Simulation summary

## bare Ge(100)-p(2×2), buckled-dimer reconstruction, reaction Ti(OiPr)4 → Ti(OiPr)3* + OiPr* (dissociative adsorption), 1.28 nm² supercell
rev-vdW-DF2//r2SCAN+rVV10 results
remark: not checked against measurements
adsorption energy of the reactant before it reacts (negative values mean binding): -1.50 eV
energy of reaction, from isolated reactants to product: -1.35 eV
reaction energy at the most stable site found, from separated reactants to product: -1.52 eV

## am-SiO₂ with 4.1 F per nm² of surface, ligand transfer F* + Ga(CH3)3 → CH3* + GaF(CH3)2, which hands CH3 to a top Si atom (originally bonded to 3 O and 1 F), 1.45 nm² supercell
r2SCAN+rVV10 results
remark: not checked against measurements; one patch of a glass that a learned potential made; the surface is metastable, as it has a lower form
ΔE_ads before reaction (negative if bound): -0.62 eV
reaction energy at infinite separation of both reactants and products: 0.06 eV
E(adsorbed products) − E(separated reactants): -0.54 eV
energy change on desorption of the gaseous product: 0.61 eV

## amorphous Si3N4 with 4.3 NH2 and 4.3 NH per nm², etch step (*N)3SiF + HCl(g) → (*N)2SiClF + *NH (HCl breaking the Si-N back bond), at the Si that starts bonded to F at 1.60, N at 1.73, N at 1.76 and N at 1.78 Å, whose 1.73 Å bond breaks, 1.16 nm² cell
HSE06-D3(BJ)//r2SCAN+rVV10 results
remark: not checked against measurements; a proton is already shared or passed in the adsorbed state; one patch of a glass that a learned potential made; one site of one small amorphous model; the surface is metastable, as it has a lower form
ΔE_ads prior to reaction (< 0 when bound): -1.14 eV

## Si(100)-(2×1), with one H on each dimer atom, etch step (*Si)2(*SiH)SiH + H(g) → (*Si)2SiH2 + *SiH (H• breaking the Si-Si dimer bond; doped with P; P in place of a subsurface Si, two bonds from the site), 1.18 nm² cell
HSE06-D3(BJ)//r2SCAN+rVV10 results
remark: not checked against measurements; a state is metallic, and so sensitive to the k-mesh; its electronic state is in doubt; the radical is already chemically bound
ΔE_ads prior to reaction (< 0 when bound): -1.33 eV

## fluorinated α-Al2O3(0001), with 10.2 F per nm², ligand transfer F* + BCl3 → Cl* + BFCl2, which hands Cl to a top Al atom (originally bonded to 2 O and 2 F), 1.37 nm² cell
r2SCAN+rVV10 results
remark: not checked against measurements; the starting site has a lower form
ΔE_ads before reaction (negative if bound): -0.51 eV
reaction energy at infinite separation of both reactants and products: -0.40 eV
E(adsorbed products) − E(separated reactants): -0.77 eV
energy change on desorption of the gaseous product: 0.36 eV

## GaAs(110) with OH on every surface Ga and H on every surface As, one per atom, reaction O-H* + InMe3 → O-InMe2* + CH4 (first ligand exchange), 1.35 nm² supercell
ωB97M-V//r2SCAN+rVV10 results
remark: not checked against measurements
adsorption energy of the reactant before it reacts (negative values mean binding): -1.10 eV
E_rxn (separated products vs. separated reactants): -1.66 eV
reaction energy excluding product desorption (separated reactants to adsorbed products): -1.85 eV
ΔE_des of the gaseous product: 0.19 eV